1. kappa-Al2O3, (001) plane strained biaxially by +2%, remaining dimensions unchanged: GGA-PBEsol ΔE vs. the undeformed cell 11.31 meV atom⁻¹, mean in-plane stress σ∥ (positive = tensile) 9.600 GPa
2. monoclinic Hf5Zr3N8 (Cm, monoclinic), [010] axis strained uniaxially by -3%: GGA-PBEsol (remark: doubtful) ΔE vs. the undeformed cell 12.61 meV atom⁻¹
3. tetragonal Cs3BrI2 (P4/mmm, tetragonal), (001) plane strained biaxially by +1.5%, remaining dimensions unchanged: MACE-MPA-0 (machine-learned potential) ΔE vs. the undeformed cell 1.668 meV atom⁻¹, mean in-plane stress σ∥ (positive = tensile) 0.361 GPa
4. orthorhombic Mn2FePtNi12 (Pmmm, orthorhombic), +2% isotropic strain within the (010) plane: MACE-MPA-0 (machine-learned potential) ΔE vs. the undeformed cell 6.591 meV atom⁻¹, mean in-plane stress σ∥ (positive = tensile) 4.327 GPa
5. Ba2TaSnO6 (P4/mmm), +4.5% biaxial strain in the (001) plane, other dimensions held: SevenNet-0 (machine-learned potential) ΔE vs. the undeformed cell 54.36 meV atom⁻¹, mean in-plane stress σ∥ (positive = tensile) 12.06 GPa
6. hexagonal BiTeCl (P63mc, hexagonal), (0001) plane strained biaxially by +4.5%, remaining dimensions unchanged: PBE+D3(BJ) ΔE vs. the undeformed cell 25.34 meV atom⁻¹, mean in-plane stress σ∥ (positive = tensile) 2.614 GPa
7. cubic Mg4Ag3Au (Im-3m, cubic), -0.75% isotropic strain within the (001) plane: r²SCAN (remark: doubtful: the k-mesh, or the interpolation on it, may be too coarse) ΔE vs. the undeformed cell 0.874 meV atom⁻¹, mean in-plane stress σ∥ (positive = tensile) -0.814 GPa
8. Ge2SbAuTe5 (P3m1), +2% biaxial strain in the (0001) plane: PET-OMat-S (machine-learned potential) ΔE vs. the undeformed cell 3.422 meV atom⁻¹, mean in-plane stress σ∥ (positive = tensile) 0.991 GPa
9. cubic LaAlO3 (Pm-3m), -3% uniaxial strain along [110]: CHGNet 0.3.0+D3(BJ) (machine-learned potential) ΔE vs. the undeformed cell 8.650 meV atom⁻¹, uniaxial stress (tension positive) -8.733 GPa
10. TaCoAl10 (R-3), -0.8% biaxial strain in the (0001) plane: PET-MAD-S 1.6 (machine-learned potential) ΔE vs. the undeformed cell 1.136 meV atom⁻¹, mean in-plane stress σ∥ (positive = tensile) -1.555 GPa
11. Zr2TiPtSi4 (Pm), +1% biaxial strain in the (100) plane: CHGNet 0.3.0 (machine-learned potential) ΔE vs. the undeformed cell 0.924 meV atom⁻¹, mean in-plane stress σ∥ (positive = tensile) 0.860 GPa
12. Sn4S5Se3, freestanding sheet, +1.2% equibiaxial in-plane strain: PET-OMAD-S (machine-learned potential) ΔE vs. the undeformed cell 2.876 meV atom⁻¹, average in-plane stress (tensile positive) 0.940 N/m
13. monoclinic Sc2AlGaO6 (Cm, monoclinic), +1.2% isotropic strain within the (010) plane: GGA-PBE ΔE vs. the undeformed cell 3.247 meV atom⁻¹, mean in-plane stress σ∥ (positive = tensile) 4.100 GPa
14. Ta2AsP (Imm2), +2.25% uniaxial strain along [100]: PET-MAD-S 1.6 (machine-learned potential) ΔE vs. the undeformed cell 6.401 meV atom⁻¹, uniaxial stress (tension positive) 5.557 GPa
15. trigonal Sn3Se2Te (P-3m1, trigonal), -0.75% isotropic strain within the (0001) plane: SevenNet-0 (machine-learned potential) ΔE vs. the undeformed cell 0.423 meV atom⁻¹, mean in-plane stress σ∥ (positive = tensile) -0.318 GPa
16. GeSi3O8 (P321), +1% biaxial strain in the (0001) plane: MACE-MPA-0+D3(BJ) (machine-learned potential) ΔE vs. the undeformed cell 0.701 meV atom⁻¹, mean in-plane stress σ∥ (positive = tensile) 0.674 GPa